First-principles data

With DFT-HSE06, we obtain for the scandium silver selenide ScAgSe2 (P3m1, trigonal) a volume of 24.0 Å³ per atom.

With DFT-r2SCAN, we obtain for distrontium stannate (P2_1/m, monoclinic) (in the unit cell of Sr2GeO4) a mean distance to the nearest neighbour of 2.056 Å and a mean distance from the Sn site to its 4 nearest neighbours of 1.935 Å.

Calculations on ordered Sc4ZrZn0.5Hg0.5 (I4/mmm, tetragonal) with r²SCAN+SOC yield a volume of 23.0 Å³ per atom.

Calculations on the yttrium cobalt rhodium germanide Y2Co2RhGe (C2/m, monoclinic) with WC (remark: doubtful: it includes the strain energy of another functional's geometry) yield an energy of mixing from Y2Rh3Ge and Y2Co3Ge in the R-3m structure of -0.584 meV/atom.